Task: estimate the r2SCAN+U result for Ba₂NpO₅ (space group C2/c).
Answer: Bader volume averaged over Ba sites 25.0 Å^3, Bader volume averaged over Np sites 14.4 Å^3 and Bader volume averaged over O sites 16.0 Å^3

Task: estimate the r2SCAN meta-GGA result for AgH₃C₅O₃S (space group P-1).
Answer: EFG V_zz (Ag) 5.84 ×10²¹ V/m², quadrupole asymmetry parameter for silver 0.50, EFG V_zz (S) -0.80 ×10²¹ V/m², quadrupole asymmetry parameter for sulfur 0.62, absolute value of eQV_zz/h at the sulfur nucleus 1.35 MHz and highest pure quadrupole resonance frequency of sulfur 0.714 MHz